First-principles data

Formula, Case, Functional, Remark, Result
bare TiN(100) surface, "reaction EtSH → SEt* + H* (by S-H scission, on the surface's metal atoms; EtSH = ethanethiol), cell footprint 1.16 nm²", r2SCAN+rVV10, a structure isn't fully relaxed, Bader charge of the reacting S atom at the transition state -0.32 e; Bader charge of the reacting H atom at the transition state -0.21 e
amorphous Al2O3 with 7.2 OH/nm², "reaction [C2H5S]* + Mo(CO)6 → [C2H5S]Mo(CO)5* + CO at a full inhibitor layer of ethanethiol (bound by EtSH + OH* → C2H5S* + H2O; 4.5 per nm²), less one molecule per cell,, cell footprint 1.11 nm²", r2SCAN+rVV10, one patch of a glass that a learned potential made; the slab has a lower form, Bader charge of the reacting S atom at the transition state -0.80 e; Bader charge of the reacting Mo atom at the transition state 1.43 e; Bader charge of the reacting C atom at the transition state 1.14 e